DFT results

Formula & System & Functional & Remark & Result \\
\hline
substitutional N at a site 4.4 Å below the Mo(110) surface & off-site relaxation of N & BEEF-vdW on rescaled rev-vdW-DF2 geometries & the same calculation in rev-vdW-DF2 missed its lab check on pure metals & substitution energy (N taken from gaseous NH3 minus 3/2 H2, Mo returned to solid Mo) 2.55 eV \\
Ag_Co in CoAl(110) (Al/Co-terminated, site depth 4.1 Å) & - & rev-vdW-DF2 & this method missed its lab check on pure metals & substitution energy (Ag taken from solid Ag, Co returned to ferromagnetic solid Co) 1.95 eV \\
Ni in place of one Si atom 0.5 Å below the Si-terminated tetragonal MoSi2(112) surface & - & r2SCAN+rVV10 on rescaled rev-vdW-DF2 geometries & the same calculation in rev-vdW-DF2 missed its lab check on pure metals; metastable, as a structure with a displaced host atom lies lower & substitution energy (Ni taken from ferromagnetic solid Ni, Si returned to solid Si) 0.36 eV; segregation energy (from the like site 4.4 Å deep, negative if this site is favored) -1.53 eV \\
substitutional S at a site 4.7 Å below the Al(111) surface & - & rev-vdW-DF2 & this method missed its lab check on pure metals & substitution energy (S taken from gaseous H2S minus H2, Al returned to solid Al) 0.14 eV \\